Calculated properties

1. wolframite-type MgWO4 in P2/c, (001) surface, 4.9 Å film: PBE0@PBE valence band maximum below the vacuum level 9.35 eV